DFT results

DFT (PBEsol) gives a sheet of SnPtSSe3 a mixing energy relative to isostructural Pt<sub>2</sub>SSe<sub>3</sub> and Sn<sub>2</sub>SSe<sub>3</sub> sheets of -11.38 meV atom⁻¹.